formula & space group & case & theory & result \\
\hline
HfCuAu & I4mm, #107 & - & DFT-r2SCAN & lightness (L*) 76; a* value -4; color parameter b* 1; C* 4 \\
ordered Ba$_{0.5}$Sr$_{0.5}$As$_{3}$ & Cm, #8 & - & r2SCAN+rVV10 & Ba 5p PDOS per atom integrated over occupied states 6.0; normalized first moment of the occupied Ba 5p projected density of states about E$_{F}$ -13.74 eV; As 4s PDOS per atom integrated over occupied states 1.7; normalized first moment of the occupied As 4s projected density of states about E$_{F}$ -11.27 eV; As 4p PDOS per atom integrated over occupied states 3.7; normalized first moment of the occupied As 4p projected density of states about E$_{F}$ -3.51 eV \\
Ca$_{2}$IrGe$_{3}$ & Fmmm, #69 & 193Ir Mössbauer spectrum & DFT-r2SCAN & isomer shift at Ir nuclei with respect to a metallic Ir absorber 0.40 mm/s \\
NaTlCdCl$_{4}$ & P2$_{1}$/m, #11 & - & r2SCAN+rVV10 & volume 28 Å^3/atom \\
Ba2Pd5Sn4 & Fmmm & - & DFT-r2SCAN & bare Drude plasma energy 3.62 eV; lowest of the three principal unscreened plasma energies 3.11 eV; lowest plasmon energy ħω_pl 10.95 eV; plasmonic figure of merit −ε′/ε″ at 633 nm 0.13; solar absorptivity of the opaque material 45 %; daylight transmittance of a 10 nm film 41 % \\
C$_{14}$H$_{14}$N$_{2}$ & P$\bar{1}$, #2 & - & r2SCAN+rVV10 & E$_{form}$ 0.0 eV per atom \\
Ti2RuPt & Cmcm & - & DFT-r2SCAN & electric field gradient V$_{zz}$ at Ti 1.36 ×10²¹ V/m²; Ti quadrupolar asymmetry parameter η$_{Q}$ 0.49; magnitude of C$_{Q}$(Ti) 8.11 MHz; highest-frequency Ti NQR line 1.69 MHz; electric field gradient V$_{zz}$ at Ru 1.33 ×10²¹ V/m²; Ru quadrupolar asymmetry parameter η$_{Q}$ 0.37 \\
Ag2GeTe3 & Cmc21 & - & r2SCAN + SOC & spin-orbit-induced spin splitting in the valence band 180 meV; spin-splitting coefficient α$_{VB}$ 2.8 eV Å; spin-splitting energy ΔE (CB) 66 meV; coefficient α of the linear-in-k spin splitting in the conduction band 1.9 eV Å \\